DFT results

At the DFT-r2SCAN level, monoclinic KBaSiO₃(OH) (P2₁) shows a distance to the next valence band of 0.00 eV.
According to DFT-HSE06, Li6Fe5O12 (C2) has a computed band gap of 1.43 eV.
According to DFT-r2SCAN, tetragonal Mg₆AgSn (P4/mmm) has a computed band gap with spin-orbit coupling of 0.00 eV.
According to r²SCAN+U, triclinic MgTi₈O₁₆ (P1) has a magnetisation of 0.086 T.